Computed values

Task: estimate the ωB97M-V/SMD//B3LYP-D4 with no outer waters result for aqueous [Hg(NH3)2(H2O)3]²⁺ (trigonal bipyramidal, singlet).
Answer: Wiberg bond index between Hg and coordinated ammonia 0.39 and Wiberg bond index for Hg–O(aqua) 0.03

Task: estimate the transition-state theory on rev-vdW-DF2//r2SCAN+rVV10 result for Mo(C6H6)2 adsorbed on a full inhibitor layer of aniline (bound by aniline → C6H6N* + ½ H2; 2.0 per nm²), less one molecule per cell, on bare (110) face of tungsten (at a gas pressure of 10 Pa, in a 1.48 nm² simulation cell) (remark: not checked against measurements; a structure isn't fully relaxed; with estimated vibrations).
Answer: log10 of the equilibrium site occupancy (fraction of sites) by the intact molecule at 250 °C, neglecting reactions 0.0

Q: What does r2SCAN with half a core hole give for an O atom (of a hydroxyl; neighbours Ga at 1.86 Å (which has 4 O), Ga at 1.90 Å (4 O); H at 1.033 Å; 1.03 Å from the defect) at interstitial H (charge +1; as a hydroxyl; nearest metals Ga at 2.3 Å, Ga at 2.3 Å, Zn at 2.5 Å, In at 2.9 Å and In at 3.0 Å) in low-density non-crystalline InGaZnO4 (mass density 5.53 g/cm³) (remark: such values missed their lab check; a learned potential made the glass; includes a lasting rearrangement of the glass)?
A: The O K-edge XAS onset shift vs. the same atom in the defect-free structure is 1.46 eV and the O K-edge absorption centroid shift relative to the same atom without the defect is 1.16 eV.

Task: estimate the HSE06-D3//r2SCAN+rVV10 result for 1,2,4-triazole adsorbed on α-cristobalite SiO2(101) with 4.9 single silanols per nm² (molecular adsorption, coverage 0.61 nm⁻²) (remark: the same calculation in r2SCAN+rVV10 missed its lab check).
Answer: E_slab+ads − E_slab − E_ads,free -1.21 eV

Task: estimate the PBE0-D3(BJ)//ωB97X-D3(BJ) result for SnCl3(OSiH3) → SnCl3 + SiH3O (gas phase) (remark: not checked against measurements).
Answer: 0 K bond dissociation energy 3.59 eV

Q: What does harmonic transition-state theory on r2SCAN+rVV10//rev-vdW-DF2 give for the surface reaction CHC(CF3)O(ads) + O(ads) → CC(CF3)O(ads) + OH(ads) on Ir(111) (remark: the same calculation in rev-vdW-DF2 missed its lab check on barriers)?
A: The log10 of the forward rate constant in site⁻¹ s⁻¹ at 200 °C and unit coverages is -1.5, the log10 of the forward rate constant in site⁻¹ s⁻¹ at 300 °C and unit coverages is 1.1, the log10 of the forward rate constant in site⁻¹ s⁻¹ at 400 °C and unit coverages is 2.9 and the log10 of the reverse reaction rate per site in s⁻¹ at unit coverages and 300 °C is 3.0.

Q: What does ωB97M-V//ωB97X-D3(BJ) give for the gas-phase dissociative ionization e⁻ + CoCp(C2H4)2 → Co(C2H4)2 + Cp⁺ + 2 e⁻ (remark: not checked against measurements; the double hybrid and the other functionals disagree; spin-contaminated)?
A: The thermodynamic threshold energy at 0 K is 11.05 eV.

Q: What does ωB97M-V//r2SCAN+rVV10 give for MgCp2 adsorbed on bare Si(100), with buckled dimers (p(2×2)) (molecular adsorption, coverage 0.85 nm⁻²) (remark: the same calculation in r2SCAN+rVV10 missed its lab check; partly dissociated, with a bond stretched by over 18%)?
A: The E_slab+ads − E_slab − E_ads,free is -2.26 eV.

Q: What does r2SCAN+rVV10 give for free-standing Janus WSSe ML (2H) containing C at one Se site (remark: such values missed their lab check)?
A: The (0/−1) CTL above the VBM is 1.17 eV, the (0/−1) CTL below the CBM is 0.68 eV, the vacuum-referenced (0/-1) charge transition level is -4.50 eV, the (−1/−2) CTL above the VBM is 2.44 eV, the (−1/−2) CTL below the CBM is -0.59 eV and the vacuum-referenced (-1/-2) charge transition level is -3.23 eV.

Task: estimate the r²SCAN result for a Ga vacancy with added H near the interface of amorphous SiO2 on amorphous InGaZnO4 (model 2) (within non-crystalline InGaZnO4, 2.4 Å from interface no. 1) (remark: one site in one model; a metastable level in HSE06; the glass itself may hold the carrier; includes a wider rearrangement of the stack; its depth differs with its charge; the same calculation in HSE06 missed its lab check).
Answer: defect level (-1/-2) above EV of a-InGaZnO4 0.60 eV

Q: What does LAK ΔSCF on r2SCAN geometries give for an O atom (of a hydroxyl; neighbours Ga at 1.90 Å (which has 5 O), Zn at 1.96 Å (4 O); H at 0.981 Å; 0.98 Å from the defect) at interstitial H (charge -1; as a hydroxyl; nearest metals Zn at 2.4 Å, Ga at 2.5 Å, Zn at 3.0 Å, In at 3.2 Å and Ga at 3.3 Å) in amorphous phase of In-Ga-Zn-O with 4:2:3 cation stoichiometry (remark: a learned potential made the glass; it may ionize in a larger cell; metals trap two of the electrons, and in HSE06 such forms are almost never as stable as charge +1; includes a lasting rearrangement of the glass; without the cell's charged background, about 0.2 eV higher per unit of positive charge)?
A: The core-electron binding energy shift ΔCEBE of O 1s from the O mean in the defect-free film is 1.60 eV.

Task: estimate the rev-vdW-DF2 result for MeCp adsorbed on Ru(0001).
Answer: shortest interfacial C–Ru bond, adsorbate C to surface Ru 2.15 Å and d_max(C-C) within the adsorbate 1.51 Å

Q: What does r²SCAN give for S substituting for Al at the coincidence interface of IrAl(110) with Ta-terminated WC-type TaN(0001) (areal solute density 1/1.14 nm⁻², commensurate 9:16 surface cells, θ = 5.9°, ε(TaN) = -0.4%, -4.2%) (remark: not checked against measurements; an idealized interface, with no sites tried inside the TaN)?
A: The energy change on moving the solute from a substitutional site in bulk IrAl to the most stable segregation site is -2.43 eV.

Q: What does r²SCAN give for an O vacancy with added NH near the interface of amorphous HfO2 on amorphous In2O3 (0.6 Å into the amorphous In2O3 from interface 1) (remark: one site in one model; the glass itself may hold the carrier; includes a wider rearrangement of the stack; the same calculation in HSE06 missed its lab check)?
A: The defect level (+2/0) above EV of a-In2O3 is 0.83 eV.

Q: What does PBEsol (partly with r2SCAN force constants) + T-matrix and Boltzmann transport give for a substitutional C impurity in diamond-cubic Ge (Fd-3m) (neutral charge state, defect density 1×10²⁰ cm⁻³) (remark: the same calculation in r2SCAN missed its lab check; the host's gap nearly or wholly closes in this functional; sensitive to a small gap between the defect's levels)?
A: The lattice contribution to thermal conductivity at 300 K including boundary scattering with Lb = 20 nm is 6.09 W m-1 K-1, the lattice contribution to thermal conductivity at 300 K including boundary scattering with Lb = 100 nm is 12.1 W m-1 K-1 and the lattice contribution to thermal conductivity at 300 K including boundary scattering with Lb = 1000 nm is 22.5 W m-1 K-1.

Q: What does optB88-vdW//rev-vdW-DF2 give for cyclo[CH(SiCl3)CHCHCHCH] adsorbate on the Ni-terminated δ-Ni2Si(100) facet (axes b < a < c) (remark: the same calculation in rev-vdW-DF2 missed its lab check on binding energies)?
A: The adsorption Gibbs free energy ΔG_ads(T, p) at T = 200 °C and p = 10 Pa, harmonic approximation is -0.70 eV, the adsorption Gibbs free energy ΔG_ads(T, p) at T = 300 °C and p = 10 Pa, harmonic approximation is -0.40 eV and the adsorption Gibbs free energy ΔG_ads(T, p) at T = 400 °C and p = 10 Pa, harmonic approximation is -0.11 eV.